Calculated properties

When the bismuth scandium oxide BiScO4 (I4_1md) is calculated with r²SCAN+rVV10, the compression modulus is 166 GPa. When antiperovskite Mn3ZnN (Pm-3m) (element: N) is calculated with DFT-r2SCAN, the average screening-induced shift of the nitrogen 1s level is 0.04 eV. We ran DFT-r2SCAN on a (21-30)-oriented surface of NiAs-type CuSn (P6_3/mmc) and found that its γ_surf is 0.8 J m⁻². When intermetallic ZrVW (Imma) is calculated with r²SCAN+rVV10, the formation energy is -0.1 eV/atom.